| crystal | system | theory | remark | result |
|---|---|---|---|---|
| thermal ALD of CoSi2 on Si-terminated CoSi2(111) from Co(tmeda)Cl2, then SiH2Cl2 | doses: 10 Pa for 2 s then 100 Pa for 10 s, with 5 s purges, tmeda: tetramethylethylenediamine | a mean-field microkinetic model on optB88-vdW//rev-vdW-DF2 (worse than guessing on published processes) | this model missed its lab check; growth from the precursor alone may be false; the precursor already loosens a ligand as it lands; the model has no sink for the precursor's carbon, so any that stays limits growth; some by-products' volatility is assumed; saturation is unsure, as dense layers rebuild the surface; no growth of CoSi2; that may be false, as this functional puts deposition too far uphill | net Co atom uptake per ALD cycle at 100 °C 0.00 atoms/nm²; net Si atom uptake per ALD cycle at 100 °C 0.00 atoms/nm² |
| thermal ALD of CoSi on Co/Si-terminated CoSi(100) from Co(tmeda)Cl2, then Si3H8 | doses: 10 Pa for 2 s then 100 Pa for 10 s, with 5 s purges, tmeda: tetramethylethylenediamine | a mean-field microkinetic model on r2SCAN+rVV10//rev-vdW-DF2 (worse than guessing on published processes) | this model missed its lab check; growth from the precursor alone may be false; the precursor already loosens a ligand as it lands; the model has no sink for the precursor's carbon, so any that stays limits growth; some by-products' volatility is assumed; the slab's lower magnetic state isn't used; no growth of CoSi; that may be false, as this functional puts deposition too far uphill | net Co atom uptake per ALD cycle at 100 °C 0.00 atoms/nm²; net Si atom uptake per ALD cycle at 100 °C 0.00 atoms/nm²; net Co atom uptake per ALD cycle at 200 °C 0.13 atoms/nm²; net Si atom uptake per ALD cycle at 200 °C 0.27 atoms/nm² |